Calculated properties

- CrV2WN4 (space group P3m1, trigonal), P3m1 ordered phase, 14% dissimilar pairs: MS0 (remark: doubtful: it includes the strain energy of another functional's geometry) energy difference ΔE with respect to the P-6m2 arrangement having 18% dissimilar-atom pairs 4.256 meV/atom